In$_{2}$BiP (I$\bar{4}$2d) was studied in r²SCAN+rVV10, where its density equals 6.29 g/cm³, its energy above competing phases equals 37 meV/atom, its cohesive energy equals 3.00 eV/atom and its states at Fermi level equals 0.00 per eV per atom. Within r²SCAN+rVV10, Tl$_{3}$AsSe$_{4}$ (Pnma) is found to have a bulk modulus of 22 GPa. Er$_{3}$GaS$_{6}$ (Cmc2$_{1}$) was studied in the study of doping limits (r²SCAN, against HSE06's band edges), where its n-type doping limit below the conduction-band bottom equals 0.53 eV and its p-type doping limit above the valence-band top equals 0.30 eV. Within r²SCAN, Sc7NbB24O48 (P1) is found to have a density of 2.64 g/cm³, an energy above competing phases of 58 meV/atom and a cohesive energy of 6.81 eV/atom. Within r²SCAN+U, Na2Ni7O14 (P-1) is found to have a density of 4.23 g/cm³ and an energy above competing phases of 47 meV/atom. Within r²SCAN+rVV10, La$_{4}$Bi$_{2}$S$_{9}$ (100) (Pnma) is found to have an ionization energy of 5.79 eV. HfSiSe (P4/nmm) was studied in r²SCAN, where its magnetic moment equals 0.00 μB per atom. BaNb5O8 (P4/m) was studied in r²SCAN, where its magnetic moment equals 0.00 μB per atom. AsSe$_{2}$ (C2) was studied in r²SCAN+D4, where its formation energy equals -0.10 eV per atom. LuPO4 (I41/a) was studied in HSE06, where its calculated least direct gap equals 7.88 eV, its density equals 7.14 g/cm³ and its energy above competing phases equals 88 meV/atom. Experiment gives LuPO4 (I41/amd) a band gap of 8.27 eV (approximate value) and a density of 6.53 g/cm³. Sm3NS3 (Pnma) was studied in r²SCAN, where its density equals 5.95 g/cm³ and its energy above competing phases equals -3 meV/atom. A neutral missing tellurium atom (v$_\text{Te}$) in Hg$_{3}$In$_{2}$Te$_{6}$ (C2) was studied in r²SCAN+rVV10, where its change of the net moment by a vacancy equals 0.00 μB. Within a search for surface states (r²SCAN), Cu$_{2}$ZnSnS$_{4}$ (Pmn2$_{1}$) is found to have a calculated reach of empty surface states into the gap of 0.00 eV, a calculated reach of filled surface states into the gap of 0.01 eV and a calculated part of the gap that surface states fill of 0.01 eV. Hg$_{2}$CdTe$_{3}$ (Cc) was studied in r²SCAN+rVV10, where its density equals 7.15 g/cm³, its energy above competing phases equals 4 meV/atom and its cohesive energy equals 2.00 eV/atom. VCoAl (Cmcm) was studied in PBEsol, where its formation energy equals -0.43 eV per atom. Within r²SCAN, Cu$_{15}$Au$_{4}$Ge (001) (P4/mmm) is found to have a surface energy of 1.41 J/m². Within r²SCAN+rVV10, SbXe$_{8}$I$_{7}$F$_{56}$ (100) (I4) is found to have a surface energy of 0.21 J/m². NaHgAsO$_{4}$ (Cmcm) was studied in r²SCAN, where its shear modulus equals 30 GPa and its Young's modulus equals 79 GPa. pyrochlore Bi$_{2}$Sn$_{2}$O$_{7}$ was studied in r²SCAN+rVV10, where its calculated band gap equals 3.10 eV. When Bi2Sn2O7 (phase not stated) is measured, the optical gap is 2.79 eV (powder, direct-transition Tauc plot, UV-vis diffuse reflectance). Ti$_{3}$Sn (Pm$\bar{3}$m) was studied in r²SCAN+rVV10, where its density equals 5.97 g/cm³, its energy above competing phases equals 41 meV/atom, its cohesive energy equals 4.88 eV/atom and its states at Fermi level equals 0.85 per eV per atom. In the lab, Ti3Sn (P63/mmc) shows a density of 6 g/cm³. LaAuO (P4/nmm) was studied in r²SCAN, where its magnetic moment equals 0.00 μB per atom. Within the RPA on parting layers (on PBEsol's orbitals, with r²SCAN+rVV10's spacing and relaxation), InSbSe (P2$_{1}$/m) is found to have an exfoliation energy by the RPA of 23.9 meV/Å². Within r²SCANh, Cu16Zn8Ge8OS31 (Cm) is found to have a calculated band gap with spin-orbit coupling of 1.39 eV, a density of 4.43 g/cm³ and an energy above competing phases of 20 meV/atom. The (100) surface of NdCo9Ga4 (I4/mcm) was studied in r²SCAN, where its work function equals 4.51 eV. Within r²SCAN, Ta$_{3}$Ir$_{4}$Al (P4/mmm) is found to have a shear modulus of 127 GPa and a Young's modulus of 332 GPa. Within HSE06, ZnInPSe (R3m) is found to have a calculated band gap of 1.77 eV. Within RPBE against the same mixture relaxed again, Sr4MoO6 (R-3c) (compare: mixture) is found to have an energy in RPBE above the mixture of its competing phases of 55 meV per atom. Ho$_{2}$IrGe (10$\bar{1}$) (P2$_{1}$/m) was studied in RPBE, where its adsorption energy of OH by RPBE equals -1.36 eV. Within r²SCAN, Ba3Sr2Ta4O15 (P-3m1) is found to have a calculated least direct gap of 3.56 eV. Within HSE06, SrBi$_{2}$O$_{6}$ (P$\bar{3}$1m) is found to have a calculated least direct gap of 2.90 eV. Within r²SCAN, ErTa$_{7}$O$_{19}$ (P$\bar{6}$c2) (remark: 4f moments left out) is found to have a magnetic moment of 0.00 μB per atom. Ag$_{2}$InGaTe$_{4}$ (I$\bar{4}$) was studied in the study of doping limits (r²SCAN, against HSE06's band edges), where its n-type doping limit below the conduction-band bottom equals 0.135 eV and its p-type doping limit above the valence-band top equals -0.15 eV.